According to transition-state theory on HSE06-D3(BJ)//r²SCAN+rVV10, the reaction O-[C3H9Si]* + TiI4 → O-TiI3* + [C3H9Si]I at a full inhibitor layer of (dimethylamino)trimethylsilane (bound by SiMe3(NMe2) + H* → SiC3H9* + C2H7N; 0.7 per nm²) on methylated amorphous SiO2 with 2.8 Si-CH3/nm² and 1.4 OH/nm² (model of SiOCH) (surface cell area 1.45 nm², p = 10 Pa) (remark: not checked against measurements; one patch of a glass that a learned potential made; the slab may have a lower form; with estimated vibrations) has a log10 of the net rate per site in s⁻¹, ignoring competing reactions (250 °C) of -12.7, a log10 of the net rate per site in s⁻¹, ignoring competing reactions (400 °C) of -10.0 and a log10 of the net rate per site in s⁻¹, ignoring competing reactions (550 °C) of -8.2. At the transition-state theory on optB88-vdW//r²SCAN+rVV10 level, the reaction Ru(tmm)(CO)3 → Ru(tmm)(CO)2* + CO (Ru(tmm)(CO)3 = tricarbonyl(trimethylenemethane)ruthenium) on chlorinated m-HfO2(-111) (2.3 terminal Cl/nm², 6.9 bridging Cl/nm²) (surface cell area 1.31 nm², p = 10 Pa) (remark: r2SCAN+rVV10 missed its lab check on sticking probabilities; includes the strain of a crowded layer) shows a log10 of the net rate per site in s⁻¹, ignoring competing reactions (150 °C) of -13.4, a log10 of the net rate per site in s⁻¹, ignoring competing reactions (250 °C) of -10.6, a log10 of the net rate per site in s⁻¹, ignoring competing reactions (350 °C) of -8.7 and a log10 of the net rate per site in s⁻¹, ignoring competing reactions (450 °C) of -7.3. At the transition-state theory on rev-vdW-DF2//r²SCAN+rVV10 level, the reaction Si(OH)(OtBu)3 → Si(OtBu)3* + OH* (Si(OH)(OtBu)3 = tris(tert-butoxy)(hydroxy)silane) at a full inhibitor layer of butanethiol (bound by BuSH → C4H9S* + ½ H2; 6.1 per nm²), less one molecule per cell, on clean (110) facet of W (surface cell area 1.48 nm², p = 10 Pa) (remark: not checked against measurements; a surface atom is drawn up, over an unknown barrier; from a constrained structure, not a true saddle; its electronic state is in doubt; the final products' energy is unknown; the reference layer relaxed to a lower form; with estimated vibrations) shows a log10 of the net rate per site in s⁻¹, ignoring competing reactions (150 °C) of -86.0, a log10 of the net rate per site in s⁻¹, ignoring competing reactions (250 °C) of -70.4 and a log10 of the net rate per site in s⁻¹, ignoring competing reactions (350 °C) of -59.7. According to transition-state theory on r²SCAN+rVV10, the reaction Rh(acac)3 → Rh(acac)2* + acac* (Rh(acac)3 = tris(acetylacetonato)rhodium) on bare TiN(100) (1.78 nm² cell, gas at 10 Pa) (remark: this method missed its lab check on sticking probabilities; a higher saddle may lie on the way; crowded by its periodic images; the adsorbed molecule has a nearly broken bond; the product can fall back, so it assumes a further step that takes 1 s) has a log10 of the net rate per site in s⁻¹, ignoring competing reactions (150 °C) of -7.9, a log10 of the net rate per site in s⁻¹, ignoring competing reactions (250 °C) of -6.3, a log10 of the net rate per site in s⁻¹, ignoring competing reactions (350 °C) of -5.2 and a log10 of the net rate per site in s⁻¹, ignoring competing reactions (450 °C) of -4.4. At the transition-state theory on rev-vdW-DF2//r²SCAN+rVV10 level, the reaction Ru(chd)(CO)3 → Ru(chd)(CO)2* + CO* (Ru(chd)(CO)3 = tricarbonyl(1,3-cyclohexadiene)ruthenium) on disordered RuO2 layer on Ru(0001), with 3.8 OH per nm² (a model of ruthenium's native oxide) (1.57 nm² cell, gas at 10 Pa) (remark: this method missed its lab check on sticking probabilities; a lower, reacted state exists; its electronic state is in doubt; one patch of a glass that a learned potential made; the product can fall back, so it assumes a further step that takes 1 s; with estimated vibrations) shows a log10 of the net rate per site in s⁻¹, ignoring competing reactions (150 °C) of -10.1, a log10 of the net rate per site in s⁻¹, ignoring competing reactions (250 °C) of -11.2, a log10 of the net rate per site in s⁻¹, ignoring competing reactions (350 °C) of -12.0 and a log10 of the net rate per site in s⁻¹, ignoring competing reactions (450 °C) of -12.5. According to transition-state theory on HSE06-D3(BJ)//r²SCAN+rVV10, the reaction Ru(tmm)(CO)3 → Ru(tmm)(CO)2* + CO (Ru(tmm)(CO)3 = tricarbonyl(trimethylenemethane)ruthenium) at a full inhibitor layer of butanethiol (bound by BuSH + OH* → C4H9S* + H2O; 4.1 per nm²) on amorphous MoO3 with 4.1 OH/nm² (model of the native oxide on Mo) (surface cell area 1.46 nm², p = 10 Pa) (remark: not checked against measurements; an unconfirmed saddle; one patch of a glass that a learned potential made; the separated products may be too high; with estimated vibrations) has a log10 of the net rate per site in s⁻¹, ignoring competing reactions (150 °C) of -27.1, a log10 of the net rate per site in s⁻¹, ignoring competing reactions (250 °C) of -21.8 and a log10 of the net rate per site in s⁻¹, ignoring competing reactions (350 °C) of -18.3. At the transition-state theory on ωB97M-V//r²SCAN+rVV10 level, the reaction N-H* + Ru(acac)2(CO)2 → N-Ru(acac)(CO)2* + Hacac (Ru(acac)2(CO)2 = bis(acetylacetonato)dicarbonylruthenium) on amorphous Si3N4 with 4.3 NH2 and 4.3 NH per nm² (2.33 nm² cell, gas at 10 Pa) (remark: r2SCAN+rVV10 missed its lab check on sticking probabilities; its edge-sharing tetrahedra may be unusually reactive; one patch of a glass that a learned potential made; the saddle may be that of another motion; the slab has a lower form) shows a log10 of the net rate per site in s⁻¹, ignoring competing reactions (150 °C) of -11.1, a log10 of the net rate per site in s⁻¹, ignoring competing reactions (250 °C) of -8.5, a log10 of the net rate per site in s⁻¹, ignoring competing reactions (350 °C) of -6.7 and a log10 of the net rate per site in s⁻¹, ignoring competing reactions (450 °C) of -5.7. According to transition-state theory on r²SCAN+rVV10, the reaction Ru(PhEt)(Et-chd) → Ru(PhEt)* + Et-chd* (Ru(PhEt)(Et-chd) = (1-ethyl-1,4-cyclohexadiene)(ethylbenzene)ruthenium) at a full inhibitor layer of acetic acid (bound by AcOH → C2H3O2* + ½ H2; 6.7 per nm²) on bare Cu(111) (1.48 nm² cell, gas at 10 Pa) (remark: not checked against measurements; a surface atom is drawn up, over an unknown barrier; from a constrained structure, not a true saddle; the final products' energy is unknown; with estimated vibrations) has a log10 of the net rate per site in s⁻¹, ignoring competing reactions (150 °C) of -29.5, a log10 of the net rate per site in s⁻¹, ignoring competing reactions (250 °C) of -23.8 and a log10 of the net rate per site in s⁻¹, ignoring competing reactions (350 °C) of -19.8. According to transition-state theory on r²SCAN+rVV10, the reaction HfCp2Me2 → C12H15Hf* + H* (by C-H scission; HfCp2Me2 = bis(cyclopentadienyl)dimethylhafnium) at a full inhibitor layer of acetylacetone (enol) (bound by Hacac → C5H7O2* + ½ H2; 2.5 per nm²) on bare Ru(0001) (1.57 nm² cell, gas at 10 Pa) (remark: not checked against measurements; assumes that the H is carried off; the inhibitors move aside, over an unknown barrier; with estimated vibrations) has a log10 of the net rate per site in s⁻¹, ignoring competing reactions (150 °C) of -9.1, a log10 of the net rate per site in s⁻¹, ignoring competing reactions (250 °C) of -8.1 and a log10 of the net rate per site in s⁻¹, ignoring competing reactions (350 °C) of -7.3. According to transition-state theory on r²SCAN+rVV10, the reaction MoF6 → MoF4* + F* + F* at a full inhibitor layer of acetic acid (bound by AcOH → C2H3O* + O* + ½ H2; 3.9 per nm²) on clean (110) facet of Mo (surface cell area 1.54 nm², p = 10 Pa) (remark: not checked against measurements; the adsorbed precursor is ionized, so this holds only at about one per cell; the product can fall back, so it assumes a further step that takes 1 s; with estimated vibrations) has a log10 of the net rate per site in s⁻¹, ignoring competing reactions (250 °C) of 4.2, a log10 of the net rate per site in s⁻¹, ignoring competing reactions (400 °C) of 3.0 and a log10 of the net rate per site in s⁻¹, ignoring competing reactions (550 °C) of 0.3.